Calculated properties

* SiO₂/Si(111) interface, Si atom (bonded to 4 Si at 2.36 to 2.42 Å; 2.4 Å from the defect's centre; 1.5 Å into the Si from the interface) at a Si vacancy (charge -1; spin moment 1 μB; 0.9 Å into the Si from the interface) in a stack: PBEsol ΔSCF on HSE06 geometries (remark: atoms' shifts narrowly missed their lab check; one small model of the interface; the carrier is trapped on other atoms nearby; the frozen core made Si's shifts 12% too large in test molecules) initial-state component of the Si 2p binding-energy shift, referenced to the average peak position inside the pristine silicon -0.52 eV, total minus initial-state Si 2p binding energy shift, both relative to the interior average of the defect-free Si 0.05 eV